r²SCAN predicts that diffusion of the N self-interstitial along the Σ5 (210)[001] symmetric tilt grain boundary in rock-salt TiN (remark: not checked against measurements) has a migration barrier (along [001]) of 0.27 eV, a migration barrier (along [1-20]) of 1.77 eV, a migration barrier in the easiest direction minus the bulk's of -0.36 eV and a migration barrier in the easiest direction minus the bulk's, plus the segregation energy of -4.49 eV.
RPBE predicts that diffusion of the interstitial H along the (101) twin boundary in C54 TiSi2 (with a the shortest axis and c the longest) (remark: not checked against measurements) has a migration barrier (along [010]) of 0.43 eV, a migration barrier (along [-101]) of 0.42 eV, a migration barrier in the easiest direction minus the bulk's of 0.04 eV and a migration barrier in the easiest direction minus the bulk's, plus the segregation energy of 0.10 eV.